Calculated properties

orthorhombic CaHfO3 (Pnma), gap: HSE06 | the Bethe-Salpeter equation (on r²SCAN's bands, from HSE06's gap) | optical gap (first bright exciton, based on the HSE06 fundamental gap): 5.59 eV